DFT results

Within r2SCAN+rVV10, La6SbP3S2 (space group C2/m) is found to have a ΔH$_f$ of -2.00 eV atom⁻¹. C$_{32}$H$_{30}$CoN$_2$O$_{10}$ (space group P$\bar{1}$) was studied in r2SCAN+rVV10, where its ΔH$_f$ equals -0.32 eV atom⁻¹.